Computed values

When the gas-phase ion-pair formation e⁻ + Ru(chd) → Ru⁻ + chd⁺ + e⁻ (chd: 1,3-cyclohexadiene) is calculated with ωB97M-V//ωB97X-D3(BJ) (remark: not checked against measurements; unsure, as CCSD(T) disagrees; an atom's spin-orbit lowering may be too small), the thermochemical reaction threshold ΔE(0 K) is 9.24 eV.

We ran ωB97M-V//ωB97X-D3(BJ) on the gas-phase dissociative ionization e⁻ + Ge(iPr)Cl3 → Ge(iPr)Cl2⁺ + Cl + 2 e⁻ (remark: not checked against measurements) and found that its thermochemical reaction threshold ΔE(0 K) is 11.45 eV.

We ran PBE0-D3(BJ)//ωB97X-D3(BJ) on the gas-phase ion-pair formation e⁻ + Mg(tBu)Cl → MgCl⁻ + tBu⁺ + e⁻ (remark: not checked against measurements) and found that its thermochemical reaction threshold ΔE(0 K) is 7.07 eV.

When the gas-phase dissociative ionization e⁻ + SiI(NMe2) → Si(NMe2)⁺ + I + 2 e⁻ is calculated with ωB97M-V//ωB97X-D3(BJ) (remark: not checked against measurements), the thermochemical reaction threshold ΔE(0 K) is 9.25 eV.

When the gas-phase DEA pathway of Ru(CO)<sub>2</sub>(PF<sub>3</sub>) with Ru(CO)(PF<sub>3</sub>)⁻ as the ionic fragment and CO as the neutral fragment is calculated with ωB97M-V//ωB97X-D3(BJ) (remark: not checked against measurements), the thermochemical reaction threshold ΔE(0 K) is -0.01 eV.

When gas-phase negative ion formation via e⁻ + IrF(CO) → Ir(CO)⁻ + F is calculated with ωB97M-V//ωB97X-D3(BJ) (remark: not checked against measurements; unsure, as CCSD(T) disagrees; includes a large, rough spin-orbit shift), the thermochemical reaction threshold ΔE(0 K) is 3.35 eV.

When the GeH<sub>3</sub>⁺ + NiPr<sub>2</sub> + 2e⁻ channel in electron ionization of gas-phase GeH<sub>3</sub>(NiPr<sub>2</sub>) is calculated with PBE0-D3(BJ)//ωB97X-D3(BJ) (remark: not checked against measurements), the thermochemical reaction threshold ΔE(0 K) is 10.80 eV.

When the gas-phase DEA pathway of RhCl(OH) with RhCl⁻ as the ionic fragment and OH as the neutral fragment is calculated with r²SCAN-D4//ωB97X-D3(BJ) (remark: not checked against measurements), the thermochemical reaction threshold ΔE(0 K) is 1.56 eV.